DFT results

Compound; Symmetry; System; Theory; Relative change in shear-plane spacing at 21% shear strain [%]; Relative change in shear-plane spacing at 24.5% shear strain [%]; Relative change in shear-plane spacing at 28% shear strain [%]; Relative change in shear-plane spacing at 29.8% shear strain [%]
InP; F-43m; ordered alloy with B on 1 of 8 In sites, neutral In7BP8 cell of symmetry F-43m, in shear on (111) along [11-2], other stresses relaxed; r2SCAN meta-GGA; -0.3; -0.5; -0.8; -0.9